compound; case; theory; remark; energy change from the isolated neutral dangling bond and gaseous H2 to the initial state [eV]; E_TS relative to neutral DB + H2(g) [eV]; final-state energy relative to the isolated neutral dangling bond and gas-phase H2 [eV]; ΔE_rxn (separated reactants → separated products) [eV]
threefold-coordinated Ge atom with three Ge neighbors close to the interface of Ge(001) with nitrided GeO2; 0.9 Å into the Ge from interface 2, total charge 0, reaction: Ge• + H2 → Ge-H + H; HISS; "one path at one site in one model; the released atom ends up bonded, not free; not checked against measurements"; 0.04; 1.62; 0.85; 1.53